formula & symmetry & system & functional & result \\
\hline
BaHBrCl & Pm, #6 & +1% (001) biaxial strain, out-of-plane dimension fixed & r²SCAN & static relative permittivity 8.6 \\
Heusler Rh$_{2}$LiSi & - & - & r²SCAN & lattice parameter a 5.743 Å; D$_{calc}$ 8.444 g cm⁻³; average nearest-neighbor distance 2.487 Å \\